Simulation summary

Crystal	Space group	Method	Result
CoAsTe	Pmn2₁	DFT (r2SCAN)	total DOS at the Fermi energy calculated with SOC 0.16 per eV per atom
intermetallic Sr₃RhCu	P2₁/m	DFT (r2SCAN)	compression modulus 24 GPa